DFT results

- AlAs/Si$_{0.03125}$Ge$_{0.875}$Sn$_{0.09375}$ heterojunction grown on Ge(110): HSE06 with spin–orbit coupling (remark: a layer has next to no gap; this method failed a lab check: barrier for electrons) electron barrier from the first layer into the second -0.104 eV
- Cd$_{0.625}$Zn$_{0.375}$Se/Hg$_{0.125}$Zn$_{0.5625}$Cd$_{0.1875}$Mg$_{0.125}$Se$_{0.6875}$Te$_{0.3125}$ heterojunction grown on InP(001): HSE06 with spin–orbit coupling electron barrier from the first layer into the second 0.214 eV, hole barrier from the first layer into the second -0.420 eV, calculated first layer's gap 1.62 eV, calculated second layer's gap 1.41 eV
- MgSe0.6875Te0.3125/CdS on InP(001): HSE06 with spin–orbit coupling electron barrier from the first layer into the second -1.29 eV, hole barrier from the first layer into the second 0.705 eV, calculated first layer's gap 2.68 eV, calculated second layer's gap 2.09 eV
- Ba0.5Sr0.5ZrO3/SrZrO3 on SrZr0.25Sn0.75O3(001): a dielectric-dependent hybrid with spin–orbit coupling (remark: this method failed a lab check: barrier for electrons) electron barrier from the first layer into the second 0.262 eV